First-principles data

* oxygen vacancy (V_O) in the vicinity of the HfSiO₄/Si(001) interface, 2.7 Å into the amorphous HfSiO4 from interface 1, the upper (001) face of Si against HfSiO4, at a site bonded to 2 Hf + 1 Si: r2SCAN meta-GGA (remark: one site in one model; includes a wider rearrangement of the stack; not converged with the cell's size; a lower structure may be missing; the same calculation in HSE06 missed its lab check) U_eff = E(q+1) + E(q−1) − 2E(q) at q = +1 -0.64 eV
* C on Si's site near the interface of nitrided SiO2 on the polar faces of 4H-SiC, 1.1 Å into the 4H-SiC from interface 2, the C face, (000-1), of 4H-SiC against nitrided SiO2, at a site bonded to 2 C + 2 N: HISS (remark: one site in one model; includes a wider rearrangement of the stack; its rebonding leaves an atom further out short of a bond; not converged with the cell's size; the same calculation in HSE06 missed its lab check) U_eff = E(q+1) + E(q−1) − 2E(q) at q = +1 0.75 eV
* arsenic vacancy near the HfO₂/GaAs(110) interface, 7.1 Å into the GaAs from interface 1, the upper (110) face of GaAs against HfO2, at a site bonded to 4 Ga: HISS (remark: one site in one model; the defect moves or rebonds away from this site; the same calculation in HSE06 missed its lab check) U_eff = E(q+1) + E(q−1) − 2E(q) at q = -1 0.58 eV, U_eff = E(q+1) + E(q−1) − 2E(q) at q = -2 -0.72 eV
* H interstitial near the GeO₂–Ge(111) interface, 5.8 Å into the amorphous GeO2 from interface 1, bonded to 1 O at charge +1, bonded to 1 O at charge -1: TASK (remark: one site in one model; includes a wider rearrangement of the stack; the H stays a proton, with its electrons on the stack's own atoms; its depth differs with its charge; the same calculation in HSE06 missed its lab check) U_eff = E(q+1) + E(q−1) − 2E(q) at q = 0 -0.34 eV